PBEsol on r2SCAN geometries run on lanthanum interstitial in amorphous Na2Si2O5, total charge +3, EF halfway between the band edges, sample mean over cells with the metal at each cell's lowest-energy site (remark: not checked against measurements; a learned potential made the glass) finished: E_sol vs. bulk La = -4.05 eV, formation energy with μ_La set to the energy of an isolated La atom = -8.79 eV
one-shot HSE06 on r2SCAN+rVV10 orbitals and geometries run on slab model of the antipolar orthorhombic Pbca Hf0.5Zr0.5O2 (001) surface (free-standing, 6 cation layers), indexed on a 10.0 × 5.2 × 5.1 Å cell, Hf and Zr in alternate planes, bare, doped with 1 La for Hf and 1 interstitial H per 53 Å² cell, dopants in the second cation layer (remark: not checked against measurements) finished: E_sol vs. La2O3 (hexagonal, consumed), H2O (consumed) and HfO2 (monoclinic, released) = -0.822 eV per La
r2SCAN run on α-Ga2O3 (R-3c) with Al/(Al+Ga) = 6.25% (2.6×10²¹ cm⁻³), periodic neutral impurities, r2SCAN lattice of the undoped host, spin-orbit coupling neglected (remark: not checked against measurements) finished: M_rms·V_cell for dopant scattering of electrons (q = 0.86 Å⁻¹, states 1.91 eV from Ec) = 26 eV Å³
r2SCAN+rVV10 run on bare Ir(111), loss peak (mostly the antisymmetric C-H stretch of CH3 bonded to Si) in the infrared difference spectrum (after less before, reacting groups only, field normal to the surface, 20 cm-1 line width) of the step Cl* + SiMe3* → SiMe3Cl (earlier: SiMe3Cl dissociates at its bond to Cl), 1.0 nm² cell (remark: such values missed their lab check in r2SCAN+rVV10; the product may have lower forms) finished: harmonic vibrational frequency = 3062 cm^-1
r2SCAN run on amorphous Ga2O3, Ga atom (bonded to 4 O; 2.43 Å from the defect) at interstitial H (charge +1; as a hydroxyl; nearest metals Ga at 2.4 Å, Ga at 2.5 Å, Ga at 3.0 Å, Ga at 3.1 Å and Ga at 3.2 Å) (remark: not checked against measurements; a learned potential made the glass; without the cell's charged background, about 0.2 eV higher per unit of positive charge; with the core hole its sign may differ) finished: Ga 1s BE shift (initial state only) vs. mean Ga BE of the defect-free film = 0.49 eV, initial-state contribution to the Ga 1s binding energy shift, referenced to the same atom with no defect present = 0.58 eV
HSE06 run on 4H-SiC, Sc–Sc complex (Sc_Si–Sc_Si), Si(k) and Si(k) sites, total magnetization 1 μ_B (q = -1) and 0 μ_B (q = -2) (remark: the pair isn't bound at some charges) finished: (-/2-) level relative to the valence band maximum = 0.93 eV, (-/2-) level's depth below the conduction band minimum = 2.21 eV
BEEF-vdW on rev-vdW-DF2 geometries run on uncovered (110) surface of GeO2 with the rutile structure, ordered monolayer of the phosphonic acid C12H27O3P (R-PO(OH)2 → RPO3H* + H*, R = dodecyl, H* on a surface anion) (remark: this kind of calculation missed its lab check; sensitive to the slab's thickness; at one density or more, not every molecule is bonded to the surface; at one density or more, a proton has passed between the heads, so the equation gives their average form) finished: optimal packing density among 2.8, 3.74 and 4.2 (lowest energy per molecule) = 2.80 molecules/nm²
one-shot HSE06 on r2SCAN+rVV10 orbitals and geometries run on isolated slab with 6 metal-atom layers built from bulk ferroelectric Pca21 Hf0.5Zr0.5O2 in the (001) orientation, polar along c, Hf and Zr alternating plane by plane, 1×2 supercell, 2 OH⁻ added to the positive end and 2 H⁺ added to the negative end of the polarization, 2 Nd replacing Hf and 1 missing O per 53 Å² cell, dopants placed in the outermost cation layer at the positive end (remark: not checked against measurements; includes a lasting rearrangement of the host; sensitive to the arrangement of H; the k-mesh can miss a band edge; 4f levels left out) finished: surface ionization energy at the positive end of the polarization = 6.87 eV, ionization potential of the negatively polarized surface = 6.25 eV, EA (positive polar face) = 1.94 eV, electron affinity E_vac − EC on the side with negative bound polarization charge = 1.32 eV, calculated energy band gap (counting any surface states) = 4.93 eV
LAK on r2SCAN geometries run on amorphous InGaZnO_x (In/Ga/Zn molar ratio 1/3/6), O atom (bonded to 2 Ga and 1 Zn; 3.56 Å from the defect) at an O vacancy holding two H (charge +2; as one H on metal and a hydroxyl; the missing O was bonded to 1 Ga and 3 Zn; nearest metals Ga at 1.6 Å, Zn at 2.1 Å, Zn at 2.1 Å, Zn at 2.6 Å and In at 3.4 Å) (remark: such values missed their lab check; a learned potential made the glass) finished: NQCC C_Q for ¹⁷O = 4.30 MHz
harmonic transition-state theory on r2SCAN+rVV10//rev-vdW-DF2 run on reaction Ni(EtCp)2* → Ni(EtCp)* + (EtCp)* on Ni/Si-terminated NiSi(111) precovered with 3.9 CH3 per nm², in-plane cell area 1.54 nm² (remark: the same calculation in rev-vdW-DF2 missed its lab check on clean surfaces' barriers; a lower path may have been missed; DFT didn't follow the whole path; may be too fast, as any rise to the separated fragments isn't counted) finished: log10 k_fwd (s⁻¹) at 200 °C = 2.6, log10 k_fwd (s⁻¹) at 300 °C = 4.4, log10 k_fwd (s⁻¹) at 400 °C = 5.6
HSE06 run on P on C's site with added H near the interface of SiO2 on 4H-SiC(11-20), 2.1 Å into the 4H-SiC from interface 1 (remark: one site in one model; a metastable level; this method missed its lab check) finished: Et − Ev (-1/-2), 4H-SiC = 2.83 eV
r2SCAN+rVV10 run on amorphous Si52N56H16 (a model of Si-rich SiN:H at 13 at.% H concentration), reaction Si-H + HBr → Si-Br + H2 of one molecule with one Si-H bond, 1.48 Å bond taken as typical, attacked Si (1 H, 2 N, 1 Si), leaving H (1 Si) (remark: not checked against measurements; the glass is a bond-switching model; other bonds change too; the molecule is no longer intact at the start) finished: pre-reaction complex (PRC) formation energy from the free gas molecule and the empty glass host = -0.15 eV
r2SCAN ΔSCF on r2SCAN+rVV10 geometries run on clean (101)-oriented anatase-type TiO2 surface, Ti atom (in C9H21O3Ti; bonded to 3 O, and to 2 O of the surface) of the adsorbed product of the step Ti(OiPr)4 → Ti(OiPr)3* + OiPr*, coverage 0.86 × 10¹⁴ cm⁻² (remark: not checked against measurements; the product may have lower forms; less sure for a transition metal in a compound) finished: core-level Ti 2p3/2 binding-energy shift (relative to Ti bonded to 4 O in gaseous Ti(OiPr)4) = 1.04 eV, initial-state part of the Ti 2p3/2 shift (relative to Ti bonded to 4 O in gaseous Ti(OiPr)4) = 2.40 eV, final-state (screening) part of the Ti 2p3/2 shift (relative to Ti bonded to 4 O in gaseous Ti(OiPr)4) = -1.36 eV
ωB97M-V//r2SCAN+rVV10 run on monoclinic ZrO2(-111), hydroxylated with 2.3 nm⁻² terminal OH, 2.3 nm⁻² bridging OH and 2.3 nm⁻² H2O, reaction O-H* + AlMe2(OiPr) → O-AlMe(OiPr)* + CH4 (first ligand exchange), A = 1.33 nm² per surface cell (remark: not checked against measurements) finished: reaction energy after desorption of the gaseous product, relative to the separated reactants = -4.00 eV, reaction energy at the most stable site found, from separated reactants to separated products = -4.12 eV, reaction energy from separated reactants to adsorbed products, before desorption = -4.28 eV, E_des (product) = 0.27 eV
rev-vdW-DF2 run on 3-layer stack of α-In2Se3-type In2S3 (fourfold side down) in AbBcA BcCaB CaAbC stacking, atomic planes listed from the bottom, A/B/C for anions and a/b/c for cations (remark: not checked against measurements; rough, as the gap is nearly or fully closed) finished: valence band edge referenced to the upper vacuum level = -7.194 eV, conduction band edge with respect to the vacuum level above the slab = -7.242 eV
ωB97M-V/SMD//B3LYP-D4 run on the aqueous cleavage of the Sn-O bond of Sn(OH)3-OIn(OH)2(H2O) (a cluster model of an oxide of In, Ga, Zn or Sn, such as IGZO or ITO) by F⁻, 3 further explicit waters, etchant at 1 mol/L, a path on which the metal first binds the new group (remark: this method missed its lab check; includes the metal's uptake of water; the metal may hold too few waters; forms with a further bridge, which can be much lower, were left out) finished: ΔEel(separated reactants → reactant complex) = -175.0 kJ mol⁻¹, Eel(TS1, Sn-F formation) − Eel(separated reactants) = -141.4 kJ mol⁻¹
RPBE on rescaled r2SCAN geometries run on NbB2 (space group #191), migration of the H interstitial (remark: not checked against measurements; the real crystal is probably full of vacancies, unlike this ideal one) finished: migration energy for three-dimensional diffusion excluding zero-point energy = 1.13 eV, activation energy for three-dimensional migration including r2SCAN zero-point energy = 1.12 eV
HSE06 run on tetragonal perovskite PbTiO3, Li substitutional on Ti, Δμi = 0 for all elements, relative to the elemental phases (remark: a hybrid suits this metal reservoir poorly; not checked against measurements) finished: ΔHf (EF = E_VBM + Eg/2) = 5.12 eV, lowest-formation-energy charge state at midgap = -3 e, E_form at the VBM (q = -3) = 9.79 eV
r2SCAN on HSE06 geometries run on zincite (ZnO), Ag–Li complex (Ag_Zn–Li_i), charge +1, spin 1/2, about Cs symmetry, nucleus: O with 1 Li at 1.83 Å, 3 Zn at 1.98 to 2.03 Å and 1 Ag at 2.38 Å, 2.38 Å from the atom with the most spin, mean of 2 alike finished: electric quadrupole interaction constant eQV_zz/h of O-17 = 1.33 MHz, net spin within the atom's Voronoi cell = 0.076 electrons
RPBE//r2SCAN+rVV10 run on amorphous SiO2 with 4.1 OH per nm², reaction O-H* + SiMe2(NMe2)2 → O-SiMe2(NMe2)* + HNMe2 (first ligand exchange), 1.45 nm² cell (remark: r2SCAN+rVV10 missed its lab check on barriers; a higher saddle may lie on the way; one patch of a glass that a learned potential made; other bonds change too; the saddle covers only a later part of the step; the saddle covers only part of the step) finished: activation energy of the reverse reaction starting from the adsorbed products = 1.04 eV
ωB97M-V/SMD//B3LYP-D4 with 12 explicit outer waters run on the aqueous equilibrium [Cu(C3H4N2)2(H2O)3]²⁺ + C3H4N2 ⇌ [Cu(C3H4N2)3(H2O)2]²⁺ + H2O, ligand, in any protonation state: imidazole (remark: this method missed its lab check; the method's mean absolute error on like measurements is 2.5 log units) finished: log10 of the complex formation constant at 25 °C = 4.3, standard-state reaction Gibbs free energy (25 °C) = -24.6 kJ mol⁻¹
PBEsol ΔSCF on r2SCAN+rVV10 geometries run on fluorinated (-111) surface of monoclinic HfO2 with 18.3 F atoms per nm², O atom (bonded to C, and to Hf of the surface) of intact adsorbed acetone, coverage 0.76 × 10¹⁴ cm⁻² (remark: its lab check passed, but had no case like this; the surface is metastable, as it has a lower form; a bond of the surface opens) finished: EB(O 1s) (adsorbate-free surface E_vac = 0, calibrated to one experimental line) = 539.40 eV, O 1s chemical shift referenced to the substrate's own O 1s line = 1.57 eV
G0W0@ωB97X-D3(BJ)//ωB97X-D3(BJ) run on gaseous Cr(acac)3, name: tris(acetylacetonato)chromium (remark: not checked against measurements) finished: vertical ionization energy from occupied level 25 (counted from the HOMO, degenerate levels as one) = 15.9 eV, vertical ionization energy from occupied level 26 (counted from the HOMO, degenerate levels as one) = 16.2 eV, vertical ionization energy from occupied level 27 (counted from the HOMO, degenerate levels as one) = 17.1 eV, vertical ionization energy from occupied level 28 (counted from the HOMO, degenerate levels as one) = 17.9 eV, vertical ionization energy from occupied level 29 (counted from the HOMO, degenerate levels as one) = 19.0 eV, vertical ionization energy from occupied level 30 (counted from the HOMO, degenerate levels as one) = 22.4 eV
optB88-vdW//rev-vdW-DF2 run on RhCp(CO)2 adsorbed on Rh(111) precovered with 7.6 CO per nm², 1.57 nm² cell (remark: the same calculation in rev-vdW-DF2 missed its lab check on clean surfaces; it may split as it lands) finished: ΔE_ads relative to the clean surface (positive = weaker adsorption) = 0.27 eV